First-principles data

LaCoO3 (R-3c), neutral Co vacancy, 40-atom cell by DFT-PBE -> electronic density of states near the Fermi level (within about 0.4 eV) 0.616 states/eV per atom